With HISS, we obtain for the Ti_Hf–V_O complex in m-HfO2 (O site, CN = 4 (Hf), d_avg = 2.20 Å, M = 1 μB (q = -1), 2 μB (q = -2)) (remark: the host also self-traps holes; such values missed their lab check) an emission width at 0 K (hole capture at charge -2) of 0.53 eV.